formula, space group, functional, remark, result, experimental value
ScInTe3, Cmc2_1, HSE06+D3, -, formation enthalpy -0.89 eV atom⁻¹, -
CeTmRu, Pnma, r2SCAN, 4f moments left out, net magnetic moment μ 0.00 μ_B/atom, -
La3RhBi, Pnma, r2SCAN+rVV10, -, B_0 48 GPa, -
tetragonal SiS2, I-42d, HSE06, -, formation enthalpy -0.71 eV atom⁻¹, SiS2 (Ibam): formation enthalpy -250.6 kJ/mol (298 K)
Ca3MoO6, P2_1/c, HSE06, -, volume per atom 12.8 Å^3/atom, -
CsNb6Te8, P-3, r2SCAN+rVV10, -, B_0 71 GPa, -
Sr23Ni24VO72, P1, r2SCAN+U, the magnetic order is undecided, net magnetic moment μ 0.03 μ_B/atom, -
Cu5Au6, I4/mmm, r2SCAN, -, volume per atom 14.8 Å^3/atom, -
t-BaSnF4, -, r2SCAN+rVV10, -, net magnetic moment μ 0.00 μ_B/atom, -
Mg2TeO5, C2/c, "derived from HSE06, and from the study of self-trapping (r2SCAN, with the carrier's self-interaction removed), with any spin-orbit correction", -, calculated separation of the self-trapped hole level from the CBM (any SOC correction included in the gap) 2.32 eV, -
Hf2Nb2C3(0001) surface, R-3m, r2SCAN, -, surface energy per unit area 2.58 J/m2, -
NaLi2ScBr6, C2, r2SCAN+rVV10, -, net magnetic moment μ 0.00 μ_B/atom, -
Zr3SnO8, P-43m, r2SCAN, -, static k value 35.3, -
FeCo4Al, C2/m, r2SCAN, -, formation enthalpy -0.21 eV atom⁻¹, -
Ba3Sr4O7, R-3m, G₀W₀@r2SCAN, -, calculated QP gap at the G0W0 level 4.69 eV, -
Ni2CuSn(110) surface, Fm-3m, the study of adsorption in HSE06 (starting from r2SCAN's structures), -, energy of oxygen adsorption with the Heyd–Scuseria–Ernzerhof (HSE06) functional 1.05 eV; energy of nitrogen adsorption with the Heyd–Scuseria–Ernzerhof (HSE06) functional 0.83 eV; nitrogen adsorption energy minus oxygen adsorption energy with the HSE06 hybrid functional -0.22 eV, -